Computed values

## α-GaN, Hg on the Ga site (HgGa), charge 0, spin 1/2, about Cs symmetry, nucleus: Ga with 4 N at 1.94 to 1.95 Å, 3.51 Å from the atom with the most spin
PBEsol on HSE06 geometries results
remark: the isotropic part lacks core polarization
isotropic ⁶⁹Ga hyperfine coupling a: -13.0 MHz
axial ⁶⁹Ga hyperfine coupling b (A∥ = a + 2b): 0.48 MHz